{"formula": "NbTa5Mo6", "sg": "No. 71", "xc": "r²SCAN+SOC", "computed band gap [eV]": 0.00}